{"formula": "α-quartz SiO2", "case": "uniaxially strained by +2% along [11-20], zero transverse strain", "xc": "GGA-PBEsol", "energy relative to the unstrained cell [meV/atom]": 0.843, "uniaxial stress, positive in tension [GPa]": 1.478}
{"formula": "Hg3SSeTe", "sg": "P3m1, #156", "case": "in the Cd3SSeTe lattice", "xc": "SevenNet-0 (machine-learned potential)", "bulk modulus [GPa]": 45}
{"formula": "ordered PtSn0.5Si0.5", "sg": "Pmn21, #31", "xc": "PET-OMAD-S (machine-learned potential)", "bulk modulus [GPa]": 160}
{"formula": "cubic perovskite BaTiO3", "xc": "GGA-PBEsol", "bulk modulus [GPa]": 180, "expt.": "bulk modulus = 200 GPa (cubic perovskite)"}